DFT results

DFT (PBEsol) predicts that tetragonal TiIr₂Ga (space group I4/mmm) (-2% uniaxial deformation along [001]) has an average volume per atom of 14.0 Å³/atom. HSE06 hybrid DFT predicts that triclinic CaAuF₅ (space group P1̄) has an average volume per atom of 18.6 Å³/atom.